DFT results

When LiNi12O13 (R-3) (u: 7.0, double counting: following, bands: r2scan, kelvin: 600, wavelength: 5000) is calculated with r²SCAN+DMFT at 600 K with U = 7 eV and no U on the anions, paramagnetic, from the conductivity under 0.5 eV, the plasma energy of the conductivity under 0.5 eV by DMFT is 1.57 eV.